Calculated properties

## a free-standing (001) film of 6 cation layers cut from antipolar orthorhombic (Pbca) HfO2, indexed on a 10.0 × 5.2 × 5.0 Å cell, with 2 H2O taken up on each face per 52 Å² cell
r²SCAN+rVV10 results
remark: not checked against measurements; sensitive to the arrangement of H
mean Bader charge of the cations in cation layer 1 from the higher-vacuum-level face: 2.63 e
mean Bader charge of the cations in cation layer 2 from the higher-vacuum-level face: 2.65 e
mean Bader charge of the cations in cation layer 3 from the higher-vacuum-level face: 2.66 e
mean Bader charge of the cations in cation layer 4 from the higher-vacuum-level face: 2.66 e
mean Bader charge of the cations in cation layer 5 from the higher-vacuum-level face: 2.66 e
mean Bader charge of the cations in cation layer 6 from the higher-vacuum-level face: 2.63 e